DFT results

* Fe₂O₆W (P4₂/mnm, No. 136): DFT (r2SCAN) shear modulus 100 GPa, Young's modulus 258 GPa
* O₈SiZr₃ (I4̄2m, No. 121): DFT (r2SCAN) shear modulus 40 GPa, Young's modulus 114 GPa
* AlAuSe₂ (P4₂/m, No. 84): r2SCAN+rVV10 shear modulus 9 GPa, Young's modulus 23 GPa
* alpha-moly disilicide (I4/mmm, No. 139): DFT (r2SCAN) shear modulus 196 GPa, Young's modulus 454 GPa [lab value: shear modulus 191 GPa, Young's modulus 421 GPa (ceramic)]